Formula	Symmetry	Theory	Result
ZrNbAg	P4/nmm	r²SCAN	imaginary part of the interband dielectric function at 0.5 eV 47; imaginary part of the interband dielectric function at 0.75 eV 35; imaginary part of the interband dielectric function at 1 eV 30; imaginary part of the interband dielectric function at 1.25 eV 27; imaginary part of the interband dielectric function at 1.5 eV 27; imaginary part of the interband dielectric function at 2 eV 27
MgNi2In2	P-3m1	r²SCAN	bulk elastic modulus 98 GPa
KHgRuCl6	P312	r2SCAN+rVV10	average volume per atom 27.6 Å³ per atom
CsAgTcF6	P-31c	r²SCAN	mean atoms-in-molecules (AIM) basin volume for Cs 38.0 Å3; mean atoms-in-molecules (AIM) basin volume for Ag 22.0 Å3; mean atoms-in-molecules (AIM) basin volume for Tc 10.5 Å3; mean atoms-in-molecules (AIM) basin volume for F 16.5 Å3